First-principles data

[r2SCAN with semicore states] amorphous InGaZnO₄ with a low mass density of 4.75 g cm⁻³, In atom (bonded to 5 O at 2.05 to 2.26 Å), defect-free, quenched sample 1 (remark: such values missed their lab check, which had only other elements; a learned potential made the glass): C_Q (e²qQ/h) of ¹¹⁵In = 443 MHz